| formula | symmetry | theory | distance to the convex hull [meV per atom] | cohesion energy [eV atom⁻¹] | calculated density [g cm⁻³] | SOC-corrected formation energy [eV atom⁻¹] |
|---|---|---|---|---|---|---|
| AgAlSnS₄ | I-4, no. 82 | r2SCAN | 28 | 3.78 | 3.75 | -0.702 |